Calculations on Ba$_4$Y$_2$Cu$_5$FeO$_{14}$ (1 1 0) [Cmmm] (top layer Ba, then CuO and O) with r2SCAN meta-GGA yield a work function Φ of 2.83 eV.
With r2SCAN meta-GGA, we obtain for CaGa$_2$As$_2$ (10-10) [P6$_3$/mmc] (top layer Ga (out of GaAs), then As (out of GaAs) and Ca) a work function Φ of 3.69 eV.
With r2SCAN meta-GGA, we obtain for the (110) surface of CuTe2 [Pa-3] (ending in Te over CuTe) a work function Φ of 4.98 eV.
Calculations on Sc$_7$AsS$_5$ (0 1 0) [Cmcm] (top layer a half layer of Sc, then 2 Sc and 2 S) with r2SCAN meta-GGA yield a work function Φ of 3.54 eV.
Calculations on Ba$_2$Sc$_2$Bi$_2$S (1 0 1) [I4/mmm] (top layer Ba, then ScS) with r2SCAN+rVV10 yield a work function Φ of 2.70 eV.
With r2SCAN meta-GGA, we obtain for Nb$_5$Cu$_4$Si$_4$ (1 0 0) [I4/m] (top layer a half layer of Si, then Nb) a work function Φ of 4.44 eV.
With r2SCAN meta-GGA, we obtain for the (101) surface of CaCo2GeSi [I4mm] (ending in half a plane of Ca over Co and Ge) a work function Φ of 2.88 eV.
Calculations on Hf$_2$Co$_2$Ir$_2$GaAl (1 0 1) [P-4m2] (top layer a half layer of Co, then GaAl) with r2SCAN meta-GGA yield a work function Φ of 4.29 eV.
Calculations on TaFeRu$_2$ (1 1 1) [Fm-3m] (top layer Fe, then Ru) with r2SCAN meta-GGA yield a work function Φ of 4.32 eV.
With r2SCAN meta-GGA, we obtain for Sc$_5$Co$_4$Ni (1 0 0) [P4/mmm] (top layer 2 Co (out of Co$_4$Ni), then 5 Sc) a work function Φ of 3.72 eV.
With r2SCAN meta-GGA, we obtain for A15 Mo$_3$Si (1 0 0) (top layer a half layer of Mo, then Mo$_2$Si) a work function Φ of 4.36 eV.
Calculations on the (100) surface of Ti5Mn4Fe [P4/mmm] (ending in 5 Ti over Mn4Fe) with r2SCAN meta-GGA yield a work function Φ of 3.60 eV.
Calculations on Pd$_3$As (1 0 0) [I-4] (top layer Pd, then As) with r2SCAN meta-GGA yield a work function Φ of 4.76 eV.
Calculations on ZrTi$_3$Cu$_2$ (1 0 1) [P4mm] (top layer Cu, then Cu and ZrTi) with r2SCAN meta-GGA yield a work function Φ of 4.03 eV.
Calculations on Ti$_3$Te (1 0 1) [I-4] (top layer Te, then Ti) with r2SCAN meta-GGA yield a work function Φ of 3.57 eV.
With r2SCAN meta-GGA, we obtain for SrMgAu$_2$Ga$_2$ (10-10) [P-3m1] (top layer a half layer of SrMg, then AuGa) a work function Φ of 3.27 eV.
With r2SCAN meta-GGA, we obtain for La$_2$CoGa$_6$ (1 1 0) [Fm-3m] (top layer 2 Ga, then La$_2$CoGa$_2$) a work function Φ of 3.91 eV.
Calculations on Sc$_2$RhCuGa$_4$ (0 0 1) [Amm2] (top layer Sc, then 2 Ga and Cu) with r2SCAN meta-GGA yield a work function Φ of 3.74 eV.
With r2SCAN meta-GGA, we obtain for the (100) surface of YPd2Sn [Fm-3m] (ending in 2 Pd over YSn) a work function Φ of 4.48 eV.
Calculations on the (001) surface of MgHf2In3 [Cmmm] (ending in half a plane of MgIn2 over Hf2In) with r2SCAN meta-GGA yield a work function Φ of 4.04 eV.
Calculations on the (0001) surface of ScRh3Si7 [R-3c] (ending in Sc over 3 Si) with r2SCAN meta-GGA yield a work function Φ of 4.04 eV.
With r2SCAN meta-GGA, we obtain for La$_2$Pt$_3$CuSi$_4$ (1 1 2) [P-4m2] (top layer PtSi, then La$_2$PtCuSi$_2$) a work function Φ of 3.83 eV.
With r2SCAN meta-GGA, we obtain for Ti$_{11}$Se$_4$ (0 0 1) [C2/m] (top layer Se, then Ti) a work function Φ of 4.25 eV.
With r2SCAN meta-GGA, we obtain for Pt2Mo-type MoNi$_2$ (0 0 1) (top layer Ni, then Mo) a work function Φ of 5.16 eV.
With r2SCAN+rVV10, we obtain for the (001) surface of AuIn4S3 [Pmmn] (ending in 2 S over 2 In) a work function Φ of 4.53 eV.
With r2SCAN meta-GGA, we obtain for Sc$_2$MgPd$_4$Al (0 0 1) [P4/mmm] (top layer ScMg, then 2 Pd) a work function Φ of 3.51 eV.
With r2SCAN meta-GGA, we obtain for BaRhIn$_3$ (0 0 1) [Cmmm] (top layer 5 In, then Ba$_2$Rh$_2$In) a work function Φ of 4.30 eV.
With r2SCAN meta-GGA, we obtain for the (0001) surface of YNb6Sn6 [P6/mmm] (ending in 2 Sn over Sn) a work function Φ of 4.80 eV.
Calculations on ZrTiAs (1 0 1) [I4/mmm] (top layer As, then Ti) with r2SCAN meta-GGA yield a work function Φ of 4.23 eV.
Calculations on Y$_2$Pd (1 0 0) [Pnma] (top layer Y, then Y and Pd) with r2SCAN meta-GGA yield a work function Φ of 2.74 eV.
With r2SCAN meta-GGA, we obtain for YTa$_2$N$_4$ (1 3 0) [Cmcm] (top layer YN, then 2 N) a work function Φ of 2.41 eV.
With r2SCAN meta-GGA, we obtain for Sc$_3$Ru$_2$Sn (0 0 1) [P4/mmm] (top layer Sc, then Ru) a work function Φ of 3.05 eV.